First-principles data

According to r2SCAN, Ca<sub>3</sub>RuO<sub>5</sub> (P2<sub>1</sub>) has a calculated density of 4.13 g/cm^3, an E<sub>compound</sub> − E<sub>competing</sub> phases of 76 meV per atom and an energy of cohesion of 5.48 eV/atom.

According to r2SCAN, the (001) surface of Ti3Ir8Ga (P4/mmm) has a specific surface energy of 2.65 J m⁻².

According to r2SCAN+U, LaAgRuO<sub>4</sub> (Pmc2<sub>1</sub>) has a magnetic moment of 0.00 μB per atom.

At the PBEsol level, Nb2NiPd9 (I4/mmm) shows an average volume per atom of 14.6 Å³/atom.

At the r2SCAN+rVV10 level, Y<sub>4</sub>FeAs<sub>4</sub>O (I4mm) shows a magnetic moment of 0.01 μB per atom.

According to r2SCAN, the (100) face of PaFe<sub>2</sub>Al (Fm-3m) (remark: perhaps lowered by a distortion) has a specific surface energy of 1.56 J m⁻².

According to r2SCAN+U+rVV10, NiRuCl<sub>6</sub> (P-31c) has a largest local moment of 1.64 μB, a J<sub>s</sub> of 0.00 T and a magnetic energy difference ΔE = E<sub>other</sub> − E<sub>FM</sub> (lowest-energy other order) of -20 meV per magnetic atom.

At the r2SCAN+U level, Al<sub>2</sub>RuO<sub>5</sub> (C2/c) shows an enthalpy of formation of -2.48 eV/atom.